Simulation summary

crystalline AlW on amorphous ZrO2 with 2 O/nm² between them by r²SCAN (remark: a learned potential made the glass) => vacuum work function of the electrode cleaved from the insulator 4.836 eV, work of separation W_sep without relaxation 3.383 J m⁻²
BaTiF6(11-20)/AlGaAs2(100) [zincblende (110)] heterojunction by r2SCAN+rVV10 with HSE06 band edges => valence band offset (BaTiF6 relative to AlGaAs2) -5.99 eV, conduction band offset (BaTiF6 relative to AlGaAs2) -1.10 eV
Ta0.8Y0.2O2.3/single-layer WS2 interface by r2SCAN with hybrid band edges (remark: a learned potential made the glass; this method failed its lab check) => conduction band offset (CBO, barrier for electrons) 1.006 eV, valence band offset (VBO, barrier for holes) 2.474 eV
Ta0.8Ti0.2O2.06N0.23/4H-SiC interface by r2SCAN with hybrid band edges (remark: a learned potential made the glass) => valence band offset (VBO, barrier for holes) 1.603 eV
Fm-3m HfO2(110) on Pnma YF3(010) by r2SCAN+rVV10 => work of interfacial separation 1.33 J m⁻², smallest cross-interface atomic separation 2.04 angstrom, interface dipole (ID) -0.67 eV
LaAlO3–YAlO3 heterointerface on a (001) YAlO3 substrate by a dielectric-dependent hybrid + spin-orbit coupling (remark: this method failed a lab check: barrier for electrons) => conduction band offset (YAlO3 relative to LaAlO3) 2.611 eV
K(111)/TlInS2(0001) by r2SCAN+rVV10 (remark: this method failed a lab check: work of separation) => work of interfacial separation 0.84 J m⁻²
P-4m2 Ga2AsP(001) [zincblende (100)] on P-3m1 SrMg2Sb2(0001) by r2SCAN+rVV10 with HSE06 band edges => valence band offset (Ga2AsP relative to SrMg2Sb2) -0.18 eV, conduction band offset (Ga2AsP relative to SrMg2Sb2) 0.29 eV
Pm-3m NdCd(110) on C2/m Y2Si2O7(110) by r2SCAN+rVV10 => smallest cross-interface atomic separation 2.31 angstrom, interface dipole (ID) 0.72 eV
hexagonal YSi2(10-10)/ZnSnP2(100) by r2SCAN+rVV10 (remark: this method failed a lab check: work of separation) => work of interfacial separation 1.49 J m⁻²
NbTe4(100)/ThNi2(0001) by r2SCAN+rVV10 => work of interfacial separation 2.01 J m⁻², smallest cross-interface atomic separation 2.42 angstrom, ΔΦ (NbTe4 relative to ThNi2) -0.10 eV
GeS(100)/ErNiSb(110) by r2SCAN+rVV10 => work of interfacial separation 1.14 J m⁻², smallest cross-interface atomic separation 2.28 angstrom, interface dipole (ID) 0.02 eV
AlSb/In0.0625Ga0.9375Sb on GaAs0.1875Sb0.8125(001) by HSE06 + spin-orbit coupling => conduction band offset (In0.0625Ga0.9375Sb relative to AlSb) -0.281 eV, valence band offset (AlSb relative to In0.0625Ga0.9375Sb) -0.476 eV, computed band gap Eg of AlSb 1.316 eV, computed band gap Eg of In0.0625Ga0.9375Sb 0.559 eV
Co(0001) on a SrO-terminated SrTiO3(001) substrate by r2SCAN+rVV10 => vertical distance across the interface 2.46 angstrom
Cu3Au(111) on a Ta2O5(100) substrate by r2SCAN+rVV10 => vertical distance across the interface 2.21 angstrom
hexagonal CdS(10-10)/SnF4(001) by r2SCAN+rVV10 => work of interfacial separation 0.24 J m⁻², smallest cross-interface atomic separation 2.99 angstrom, interface dipole (ID) -0.74 eV
NiTe2(0001)/BAs(110) by r2SCAN+rVV10 => smallest cross-interface atomic separation 2.36 angstrom, interface dipole (ID) -0.33 eV
Fe(110) on a polar orthorhombic hafnia-structured HfO2(210) substrate by r2SCAN+rVV10 => vertical distance across the interface 1.54 angstrom
NiMnSb(100)/SrPo(100) by r2SCAN+rVV10 => smallest cross-interface atomic separation 2.61 angstrom, interface dipole (ID) 0.91 eV
Cu(111) on a polar orthorhombic hafnia-structured ZrO2(210) substrate by r2SCAN+rVV10 (remark: this method failed a lab check: a work of adhesion's change between two substrates) => work of separation (WoS) 1.06 J m⁻², adhesion work (no more than twice the surface energy of the metal) 1.06 J m⁻², contact angle θ 115 °; vs experiment: Cu on ZrO2: work of adhesion 0.65 J/m² (liquid metal)
LaGa2 contact to BP(001) by r2SCAN with HSE06 band edges (remark: this method failed its lab check) => Schottky barrier height for electrons 0.82 eV, Schottky barrier height for holes 1.13 eV
ferroelectric orthorhombic HfO2(110)/RuAl(110) by r2SCAN+rVV10 (remark: this method missed its lab check) => static εzz of the film (z along the normal) 20.8
ZrAl3(001)/CaF2(111) by r2SCAN+rVV10 => smallest cross-interface atomic separation 2.21 angstrom, interface dipole (ID) 1.61 eV
AlSb(100)/ZnSnSb2(100) heterojunction, lattice match 3 by r2SCAN+rVV10 with HSE06 band edges (remark: not checked against measurements) => valence band offset (AlSb relative to ZnSnSb2) -0.62 eV, conduction band offset (AlSb relative to ZnSnSb2) 0.57 eV